Computed values

Calculations on CBr3F (space group #62) (at 6 GPa) with r2SCAN+D3(BJ) yield a calculated smallest direct gap of 3.560 eV.
Calculations on InGa3P2Sb2 (space group Cmm2) (+3% uniaxial strain along [100]) with B3PW91 yield a calculated band gap of 0.86 eV.
Calculations on LiGe2P3 (space group Imm2) with hybrid DFT (HSE06) yield a calculated band gap of 0.88 eV.
Calculations on Pb3CdTe4 (space group R-3m) (+1.2% biaxial strain in the (0001) plane) with hybrid DFT (HSE06) yield a mean electron mass of 0.14 electron masses.
With DFT (r2SCAN), we obtain for TiIrCoAl (space group #216) an elastic Debye temperature of 455.7 K.
In the lab, SiO2 (amorphous) shows an electron mass of 0.5 m_e (film, tunnelling effective mass, thermally grown thin oxide, Fowler-Nordheim tunnelling). With SOGGA11, we obtain for keatite (SiO2) (+2.4% shear strain between [001] and [110]) a mean electron mass of 0.57 electron masses.
Calculations on SrZnSn (space group P-6m2) (on the lattice of SrAgSn) with HSE03 yield a calculated band gap of 0.00 eV.
With r2SCAN+SOC, we obtain for Li2CdSTe (space group #156) a calculated band gap of 1.87 eV.